Calculated properties

## bare TiN(100) surface, surface N atom (bonded to 5 Ti, and to Si of the adsorbate; level with the adsorbate-free surface's top heavy atom; one of 2 alike) beside reacted trisilylamine (rearranged), at a coverage of 0.86/nm²
r²SCAN+rVV10 results
remark: other products may be lower
d$_{min}$(N–Ti): 2.11 Å
largest bond length d(N–Ti): 2.22 Å
N–Si(ads) bond length: 1.89 Å